| Compound | System | Theory | Remark | Energy of the segregated solute minus that of the solute on a substitutional site in bulk RhAl [eV] |
|---|---|---|---|---|
| Ag-for-Al substitution at the Σ5 (310)[001] symmetric tilt grain boundary in RhAl of CsCl type | on the Al site under the strongest compression, 1 solute/0.84 nm² | r²SCAN | not checked against measurements | 0.72 |